{"compound": "hexagonal zirconium tribromide (ZrBr3)", "space_group": "P6_3/mcm", "method": "PBE+D3(BJ)", "remark": "doubtful", "density of states within about 0.4 eV of the Fermi energy [states/eV per atom]": 0.330}
{"compound": "monoclinic Pt8Ge3Si5", "space_group": "Pm", "system": "Ge-site Bi (next to 2 Ge and 6 Pt), 1 in every 6 substituted", "method": "optB88-vdW", "density of states within about 0.4 eV of the Fermi energy [states/eV per atom]": 0.303}
{"compound": "hexagonal IrRu5", "space_group": "P-6m2", "method": "DFT (PBEsol)", "density of states within about 0.4 eV of the Fermi energy [states/eV per atom]": 0.817}
{"compound": "trigonal MoWTaP3", "space_group": "P3m1", "system": "neutral Ta vacancy defect, 24 atoms/cell", "method": "DFT (PBEsol)", "density of states within about 0.4 eV of the Fermi energy [states/eV per atom]": 0.350}
{"compound": "monoclinic Ta2O2F3", "space_group": "C2/c", "method": "r2SCAN+SOC", "remark": "doubtful", "density of states within about 0.4 eV of the Fermi energy [states/eV per atom]": 0.367}
{"compound": "monoclinic Cu3Se2", "space_group": "Cm", "system": "Se-site Cl, 1 in every 12 substituted", "method": "WC", "remark": "doubtful", "density of states within about 0.4 eV of the Fermi energy [states/eV per atom]": 0.511}
{"compound": "monoclinic SnAl3Y2Si", "space_group": "Cm", "system": "Sn-site As, 1 in every 4 substituted", "method": "r2SCAN meta-GGA", "density of states within about 0.4 eV of the Fermi energy [states/eV per atom]": 0.270}
{"compound": "Laves phase CsBi2", "space_group": "Fd-3m", "system": "Sb substituting for Bi, 1 in 16", "method": "DFT (PBEsol)", "remark": "doubtful", "density of states within about 0.4 eV of the Fermi energy [states/eV per atom]": 0.344}